[DFT-r2SCAN] Cu segregated at the Σ5 (310)[001] symmetric tilt grain boundary in fcc Rh, substitutional at a Rh site 2.3 Å from the GB plane, one solute per 0.91 nm² (remark: this method missed its lab check): solute binding energy relative to a substitutional site in bulk Rh, negative if bound = -0.04 eV